Calculated properties

Within transition-state theory with Eckart tunneling on ωB97M-V//ωB97X-D3(BJ), the gas-phase formation of Ta(CH₃O)₄Cl and HCl from Ta(CH₃O)₃Cl₂ and CH₃OH by protonolysis (remark: this method missed its lab check on rates; overstated, as the saddle lies below the reactants) is found to have a log10 P_rxn (per collision, T = 100 °C, high-pressure limit) of -4.7, a log10 P_rxn (per collision, T = 200 °C, high-pressure limit) of -4.8, a log10 P_rxn (per collision, T = 300 °C, high-pressure limit) of -4.9 and a log10 P_rxn (per collision, T = 400 °C, high-pressure limit) of -5.0. the protonolysis reaction PtF₆ + (CH₃)₃CNH₂ → Pt((CH₃)₃CNH)F₅ + HF in the gas phase was studied in transition-state theory with Eckart tunneling on ωB97M-V//ωB97X-D3(BJ) (remark: this method missed its lab check on rates; in ωB97M-V at 300 °C it's limited by collisions, so only an upper bound; overstated, as the saddle lies below the reactants; strong spin-orbit coupling is left out), where its log10 P_rxn (per collision, T = 100 °C, high-pressure limit) equals 0.0, its log10 P_rxn (per collision, T = 200 °C, high-pressure limit) equals 0.0, its log10 P_rxn (per collision, T = 300 °C, high-pressure limit) equals 0.0 and its log10 P_rxn (per collision, T = 400 °C, high-pressure limit) equals 0.0. the gas-phase formation of TaF₃I₂ and HF from TaF₄I and HI by protonolysis was studied in transition-state theory with Eckart tunneling on ωB97M-V//ωB97X-D3(BJ) (remark: this method missed its lab check on rates), where its log10 P_rxn (per collision, T = 100 °C, high-pressure limit) equals -10.1, its log10 P_rxn (per collision, T = 200 °C, high-pressure limit) equals -8.9, its log10 P_rxn (per collision, T = 300 °C, high-pressure limit) equals -8.0 and its log10 P_rxn (per collision, T = 400 °C, high-pressure limit) equals -7.4. the gas-phase abstraction Ni(dmap)2 + OH → Ni(CH3N(CH2)CH2CH(CH3)O)(dmap) + H2O (dmap: 1-dimethylamino-2-propoxide) was studied in transition-state theory with Eckart tunneling on ωB97M-V//ωB97X-D3(BJ) (ωB97X-V for some structures) (remark: not checked against measurements; overstated, as the saddle lies below the reactants), where its log10 P_rxn (per collision, T = 100 °C, high-pressure limit) equals -0.2, its log10 P_rxn (per collision, T = 200 °C, high-pressure limit) equals -0.7, its log10 P_rxn (per collision, T = 300 °C, high-pressure limit) equals -1.2 and its log10 P_rxn (per collision, T = 400 °C, high-pressure limit) equals -1.5. Within transition-state theory with Eckart tunneling on ωB97M-V//ωB97X-D3(BJ), the gas-phase ligand exchange YCl3 + SiH2I2 → YCl2I + SiH2ClI (remark: not checked against measurements) is found to have a log10 P_rxn (per collision, T = 100 °C, high-pressure limit) of -7.3, a log10 P_rxn (per collision, T = 200 °C, high-pressure limit) of -6.9, a log10 P_rxn (per collision, T = 300 °C, high-pressure limit) of -6.7 and a log10 P_rxn (per collision, T = 400 °C, high-pressure limit) of -6.5. the gas-phase ligand exchange Ir(hfac)(CO)2 + SiH2Cl2 → IrCl(CO)2 + SiH2ClOC(CF3)(CHC(CF3)(O)) (hfac: hexafluoroacetylacetonate) was studied in transition-state theory with Eckart tunneling on ωB97M-V//ωB97X-D3(BJ) (remark: not checked against measurements), where its log10 P_rxn (per collision, T = 100 °C, high-pressure limit) equals -19.0, its log10 P_rxn (per collision, T = 200 °C, high-pressure limit) equals -16.3, its log10 P_rxn (per collision, T = 300 °C, high-pressure limit) equals -14.5 and its log10 P_rxn (per collision, T = 400 °C, high-pressure limit) equals -13.3. Within transition-state theory with Eckart tunneling on ωB97M-V//ωB97X-D3(BJ), the exchange reaction SiH(CH₂CH₃)₂(CH₃)(g) + Zn(C₂H₅)₂(g) → SiH(CH₂CH₃)₃(g) + Zn(C₂H₅)(CH₃)(g) (remark: not checked against measurements) is found to have a log10 P_rxn (per collision, T = 100 °C, high-pressure limit) of -33.0, a log10 P_rxn (per collision, T = 200 °C, high-pressure limit) of -27.7, a log10 P_rxn (per collision, T = 300 °C, high-pressure limit) of -24.2 and a log10 P_rxn (per collision, T = 400 °C, high-pressure limit) of -21.7. the gas-phase reaction Al(CH3)3 + SiCl(OSiH3)3 → Al(CH3)2Cl + Si(CH3)(OSiH3)3 (second reactant: a molecular model of a chloride; surface modeled: silica) was studied in transition-state theory with Eckart tunneling on ωB97M-V//ωB97X-D3(BJ) (remark: not checked against measurements), where its log10 P_rxn (per collision, T = 100 °C, high-pressure limit) equals -17.6, its log10 P_rxn (per collision, T = 200 °C, high-pressure limit) equals -15.4, its log10 P_rxn (per collision, T = 300 °C, high-pressure limit) equals -13.8 and its log10 P_rxn (per collision, T = 400 °C, high-pressure limit) equals -12.7. Within transition-state theory with Eckart tunneling on ωB97M-V//ωB97X-D3(BJ), the gas-phase formation of Ga(NH₂)₃ and CH₄ from Ga(CH₃)(NH₂)₂ and NH₃ by protonolysis (remark: this method missed its lab check on rates) is found to have a log10 P_rxn (per collision, T = 100 °C, high-pressure limit) of -19.3, a log10 P_rxn (per collision, T = 200 °C, high-pressure limit) of -16.3, a log10 P_rxn (per collision, T = 300 °C, high-pressure limit) of -14.3 and a log10 P_rxn (per collision, T = 400 °C, high-pressure limit) of -12.8. Within transition-state theory with Eckart tunneling on ωB97M-V//ωB97X-D3(BJ), the exchange reaction AlH(CH₃)₂(g) + SiCl(CH₃)₃(g) → AlH(CH₃)Cl(g) + Si(CH₃)₄(g) (remark: not checked against measurements) is found to have a log10 P_rxn (per collision, T = 100 °C, high-pressure limit) of -18.2, a log10 P_rxn (per collision, T = 200 °C, high-pressure limit) of -15.7, a log10 P_rxn (per collision, T = 300 °C, high-pressure limit) of -14.0 and a log10 P_rxn (per collision, T = 400 °C, high-pressure limit) of -12.8. the gas-phase formation of WO(NH₂)₃F and HF from WO(NH₂)₂F₂ and NH₃ by protonolysis was studied in transition-state theory with Eckart tunneling on ωB97M-V//ωB97X-D3(BJ) (remark: this method missed its lab check on rates), where its log10 P_rxn (per collision, T = 100 °C, high-pressure limit) equals -10.2, its log10 P_rxn (per collision, T = 200 °C, high-pressure limit) equals -9.0, its log10 P_rxn (per collision, T = 300 °C, high-pressure limit) equals -8.2 and its log10 P_rxn (per collision, T = 400 °C, high-pressure limit) equals -7.6. the gas-phase formation of GaI₃ and C₂H₆ from Ga(C₂H₅)I₂ and HI by protonolysis was studied in transition-state theory with Eckart tunneling on ωB97M-V//ωB97X-D3(BJ) (remark: this method missed its lab check on rates), where its log10 P_rxn (per collision, T = 100 °C, high-pressure limit) equals -11.8, its log10 P_rxn (per collision, T = 200 °C, high-pressure limit) equals -10.3, its log10 P_rxn (per collision, T = 300 °C, high-pressure limit) equals -9.3 and its log10 P_rxn (per collision, T = 400 °C, high-pressure limit) equals -8.6. the gas-phase silylation MoHCp(CO)3 + SiH4 → MoH(SiH3)(CO)3 + CpH was studied in transition-state theory with Eckart tunneling on ωB97M-V//ωB97X-D3(BJ) (remark: not checked against measurements; a lower saddle may exist), where its log10 P_rxn (per collision, T = 100 °C, high-pressure limit) equals -34.5, its log10 P_rxn (per collision, T = 200 °C, high-pressure limit) equals -28.0, its log10 P_rxn (per collision, T = 300 °C, high-pressure limit) equals -23.7 and its log10 P_rxn (per collision, T = 400 °C, high-pressure limit) equals -20.7. SiCl(CH₃)₃ + CH₃ → SiCl(CH₂)(CH₃)₂ + CH₄ (abstraction, gas phase) was studied in transition-state theory with Eckart tunneling on ωB97M-V//ωB97X-D3(BJ), where its log10 P_rxn (per collision, T = 100 °C, high-pressure limit) equals -9.7, its log10 P_rxn (per collision, T = 200 °C, high-pressure limit) equals -8.7, its log10 P_rxn (per collision, T = 300 °C, high-pressure limit) equals -7.9 and its log10 P_rxn (per collision, T = 400 °C, high-pressure limit) equals -7.3. Within transition-state theory with Eckart tunneling on ωB97M-V//ωB97X-D3(BJ), the gas-phase formation of SiCl₂F₂ and HCl from SiCl₃F and HF by protonolysis (remark: this method missed its lab check on rates) is found to have a log10 P_rxn (per collision, T = 100 °C, high-pressure limit) of -19.8, a log10 P_rxn (per collision, T = 200 °C, high-pressure limit) of -16.5, a log10 P_rxn (per collision, T = 300 °C, high-pressure limit) of -14.3 and a log10 P_rxn (per collision, T = 400 °C, high-pressure limit) of -12.7. the gas-phase protolysis Sc(Me-amd)Cp2 + N2H4 → Sc(Me-amd)(NH2NH)Cp + CpH (Me-amd: N,N'-dimethylacetamidinate) was studied in transition-state theory with Eckart tunneling on ωB97M-V//ωB97X-D3(BJ) (remark: this method missed its lab check on rates), where its log10 P_rxn (per collision, T = 100 °C, high-pressure limit) equals -19.5, its log10 P_rxn (per collision, T = 200 °C, high-pressure limit) equals -16.8, its log10 P_rxn (per collision, T = 300 °C, high-pressure limit) equals -14.9 and its log10 P_rxn (per collision, T = 400 °C, high-pressure limit) equals -13.5. Within transition-state theory with Eckart tunneling on ωB97M-V//ωB97X-D3(BJ), the gas-phase oxidative addition Ru(Me-amd)2(CO) + HCl → RuH(Me-amd)2Cl(CO) (Me-amd: N,N'-dimethylacetamidinate) (remark: this method missed its lab check on rates; part of the path wasn't followed, so the barrier may be higher; one step's saddle wasn't found in DFT; overstated, as the saddle lies below the reactants; may be far slower at low pressure) is found to have a log10 P_rxn (per collision, T = 100 °C, high-pressure limit) of -0.8, a log10 P_rxn (per collision, T = 200 °C, high-pressure limit) of -1.3, a log10 P_rxn (per collision, T = 300 °C, high-pressure limit) of -1.7 and a log10 P_rxn (per collision, T = 400 °C, high-pressure limit) of -1.9. Al(CH₃)₂Cl + NH₂ → Al(CH₂)(CH₃)Cl + NH₃ (abstraction, gas phase) was studied in transition-state theory with Eckart tunneling on ωB97M-V//ωB97X-D3(BJ) (remark: overstated, as the saddle lies below the reactants), where its log10 P_rxn (per collision, T = 100 °C, high-pressure limit) equals -0.8, its log10 P_rxn (per collision, T = 200 °C, high-pressure limit) equals -1.5, its log10 P_rxn (per collision, T = 300 °C, high-pressure limit) equals -1.9 and its log10 P_rxn (per collision, T = 400 °C, high-pressure limit) equals -2.2. ScBr₃ + GeH₃ → ScBr₂ + GeH₃Br (abstraction, gas phase) was studied in transition-state theory with Eckart tunneling on ωB97M-V//ωB97X-D3(BJ) (remark: not checked against measurements; in ωB97M-V at 300 °C it's limited by the products' separation, so only an upper bound; a lower saddle may exist; overstated, as the saddle lies below the reactants), where its log10 P_rxn (per collision, T = 100 °C, high-pressure limit) equals -8.8, its log10 P_rxn (per collision, T = 200 °C, high-pressure limit) equals -7.0, its log10 P_rxn (per collision, T = 300 °C, high-pressure limit) equals -5.8 and its log10 P_rxn (per collision, T = 400 °C, high-pressure limit) equals -4.9. Within transition-state theory with Eckart tunneling on ωB97M-V//ωB97X-D3(BJ), the gas-phase formation of SiHI₂NHN(CH₃)₂ and H₂ from SiH₂I₂ and (CH₃)₂NNH₂ by protonolysis (remark: this method missed its lab check on rates) is found to have a log10 P_rxn (per collision, T = 100 °C, high-pressure limit) of -24.6, a log10 P_rxn (per collision, T = 200 °C, high-pressure limit) of -21.0, a log10 P_rxn (per collision, T = 300 °C, high-pressure limit) of -18.5 and a log10 P_rxn (per collision, T = 400 °C, high-pressure limit) of -16.7. Within transition-state theory with Eckart tunneling on ωB97M-V//ωB97X-D3(BJ), the gas-phase reaction MoCp2 + Si(OH)2(OSiH3)2 → MoH(OSi(OH)(OSiH3)2)Cp2 (second reactant: a molecular model of a geminal silanol; surface modeled: silica) (remark: not checked against measurements; needs a change of spin, so may be far slower; another path, which needs no crossing of spins, may set the rate) is found to have a log10 P_rxn (per collision, singlet channel, T = 100 °C, high-pressure limit) of -11.8, a log10 P_rxn (per collision, singlet channel, T = 200 °C, high-pressure limit) of -11.1, a log10 P_rxn (per collision, singlet channel, T = 300 °C, high-pressure limit) of -10.6 and a log10 P_rxn (per collision, singlet channel, T = 400 °C, high-pressure limit) of -10.2. the gas-phase oxidative addition Ru(cod)(CO)₂ + CH₃OH → RuH(CH₃O)(cod)(CO)₂ (cod: 1,5-cyclooctadiene) was studied in transition-state theory with Eckart tunneling on ωB97M-V//ωB97X-D3(BJ) (remark: this method missed its lab check on rates; may be far slower at low pressure), where its log10 P_rxn (per collision, T = 100 °C, high-pressure limit) equals -14.0, its log10 P_rxn (per collision, T = 200 °C, high-pressure limit) equals -12.5, its log10 P_rxn (per collision, T = 300 °C, high-pressure limit) equals -11.4 and its log10 P_rxn (per collision, T = 400 °C, high-pressure limit) equals -10.6. Within transition-state theory with Eckart tunneling on ωB97M-V//ωB97X-D3(BJ), HfI₄ + SiCl₃ → HfI₃ + SiCl₃I (abstraction, gas phase) (remark: not checked against measurements; part of the path wasn't followed, so the barrier may be higher; strong spin-orbit coupling is left out) is found to have a log10 P_rxn (per collision, T = 100 °C, high-pressure limit) of -8.1, a log10 P_rxn (per collision, T = 200 °C, high-pressure limit) of -7.4, a log10 P_rxn (per collision, T = 300 °C, high-pressure limit) of -7.0 and a log10 P_rxn (per collision, T = 400 °C, high-pressure limit) of -6.7. the gas-phase ligand exchange PtH2(MeCp)(CH3) + AlH3 → PtH3(MeCp) + AlH2(CH3) was studied in transition-state theory with Eckart tunneling on ωB97M-V//ωB97X-D3(BJ) (remark: not checked against measurements; part of the path wasn't followed, so the barrier may be higher), where its log10 P_rxn (per collision, T = 100 °C, high-pressure limit) equals -8.6, its log10 P_rxn (per collision, T = 200 °C, high-pressure limit) equals -7.7, its log10 P_rxn (per collision, T = 300 °C, high-pressure limit) equals -7.1 and its log10 P_rxn (per collision, T = 400 °C, high-pressure limit) equals -6.7. the gas-phase abstraction Cu(P(CH3)3)Cp + NH2 → Cu(P(CH2)(CH3)2)Cp + NH3 was studied in transition-state theory with Eckart tunneling on ωB97M-V//ωB97X-D3(BJ) (remark: not checked against measurements; overstated, as the saddle lies below the reactants), where its log10 P_rxn (per collision, T = 100 °C, high-pressure limit) equals -4.4, its log10 P_rxn (per collision, T = 200 °C, high-pressure limit) equals -4.4, its log10 P_rxn (per collision, T = 300 °C, high-pressure limit) equals -4.5 and its log10 P_rxn (per collision, T = 400 °C, high-pressure limit) equals -4.5. Within transition-state theory with Eckart tunneling on ωB97M-V//ωB97X-D3(BJ), Nb(CH₃)₃Cl₂ + NH₂ → Nb(CH₂)(CH₃)₂Cl₂ + NH₃ (abstraction, gas phase) (remark: not checked against measurements) is found to have a log10 P_rxn (per collision, T = 100 °C, high-pressure limit) of -6.3, a log10 P_rxn (per collision, T = 200 °C, high-pressure limit) of -5.8, a log10 P_rxn (per collision, T = 300 °C, high-pressure limit) of -5.5 and a log10 P_rxn (per collision, T = 400 °C, high-pressure limit) of -5.1. the gas-phase formation of RuOBrF₃ and HF from RuOF₄ and HBr by protonolysis was studied in transition-state theory with Eckart tunneling on ωB97M-V//ωB97X-D3(BJ) (remark: this method missed its lab check on rates; part of the path wasn't followed, so the barrier may be higher), where its log10 P_rxn (per collision, T = 100 °C, high-pressure limit) equals -9.9, its log10 P_rxn (per collision, T = 200 °C, high-pressure limit) equals -8.6, its log10 P_rxn (per collision, T = 300 °C, high-pressure limit) equals -7.7 and its log10 P_rxn (per collision, T = 400 °C, high-pressure limit) equals -7.1. Within transition-state theory with Eckart tunneling on ωB97M-V//ωB97X-D3(BJ), the gas-phase protolysis VOCl3 + HN(CH3)2 → VO(N(CH3)2)Cl2 + HCl (remark: this method missed its lab check on rates) is found to have a log10 P_rxn (per collision, T = 100 °C, high-pressure limit) of -10.2, a log10 P_rxn (per collision, T = 200 °C, high-pressure limit) of -9.1, a log10 P_rxn (per collision, T = 300 °C, high-pressure limit) of -8.4 and a log10 P_rxn (per collision, T = 400 °C, high-pressure limit) of -7.9. the gas-phase formation of Nb(OH)₂F₃ and HF from Nb(OH)F₄ and H₂O by protonolysis was studied in transition-state theory with Eckart tunneling on ωB97M-V//ωB97X-D3(BJ) (remark: this method missed its lab check on rates), where its log10 P_rxn (per collision, T = 100 °C, high-pressure limit) equals -6.0, its log10 P_rxn (per collision, T = 200 °C, high-pressure limit) equals -5.7, its log10 P_rxn (per collision, T = 300 °C, high-pressure limit) equals -5.5 and its log10 P_rxn (per collision, T = 400 °C, high-pressure limit) equals -5.4. Zn(C₂H₅)₂ + NH₂ → Zn(CH₃CH)(C₂H₅) + NH₃ (abstraction, gas phase) was studied in transition-state theory with Eckart tunneling on ωB97M-V//ωB97X-D3(BJ), where its log10 P_rxn (per collision, T = 100 °C, high-pressure limit) equals -6.2, its log10 P_rxn (per collision, T = 200 °C, high-pressure limit) equals -5.7, its log10 P_rxn (per collision, T = 300 °C, high-pressure limit) equals -5.4 and its log10 P_rxn (per collision, T = 400 °C, high-pressure limit) equals -5.1. Within transition-state theory with Eckart tunneling on ωB97M-V//ωB97X-D3(BJ), the gas-phase oxygen transfer TaHCp2 + N2O → TaH(O)Cp2 + N2 (remark: this method missed its lab check on rates; needs a change of spin, so may be far slower; another path, which needs no crossing of spins, may set the rate; overstated, as the saddle lies below the reactants; strong spin-orbit coupling is left out; a far lower saddle may exist) is found to have a log10 P_rxn (per collision, singlet channel, T = 100 °C, high-pressure limit) of -5.5, a log10 P_rxn (per collision, singlet channel, T = 200 °C, high-pressure limit) of -5.5, a log10 P_rxn (per collision, singlet channel, T = 300 °C, high-pressure limit) of -5.5 and a log10 P_rxn (per collision, singlet channel, T = 400 °C, high-pressure limit) of -5.5. the gas-phase protolysis SiH(CH3)(NH2)2 + NH3 → SiH(NH2)3 + CH4 was studied in transition-state theory with Eckart tunneling on ωB97M-V//ωB97X-D3(BJ) (remark: this method missed its lab check on rates), where its log10 P_rxn (per collision, T = 100 °C, high-pressure limit) equals -28.4, its log10 P_rxn (per collision, T = 200 °C, high-pressure limit) equals -23.7, its log10 P_rxn (per collision, T = 300 °C, high-pressure limit) equals -20.6 and its log10 P_rxn (per collision, T = 400 °C, high-pressure limit) equals -18.3.